## N-on-O substitutional defect near the amorphous Al2O3/amorphous InGa3Zn2O8 heterointerface, 2.5 Å into the amorphous InGa3Zn2O8 from interface 1
HISS results
remark: one site in one model; includes a wider rearrangement of the stack; an unsure charge correction; the same calculation in HSE06 missed its lab check
trap energy E_T − E_V for the +5/-1 transition, with respect to the a-InGa3Zn2O8 valence band: 2.72 eV

## N on O's site near the interface of amorphous HfO2 on amorphous InGa3Zn2O8, 0.6 Å into the amorphous InGa3Zn2O8 from interface 1
r2SCAN results
remark: one site in one model; a metastable level in HSE06; the glass itself may hold the carrier; the same calculation in HSE06 missed its lab check
trap energy E_T − E_V for the 0/-1 transition, with respect to the a-InGa3Zn2O8 valence band: 1.62 eV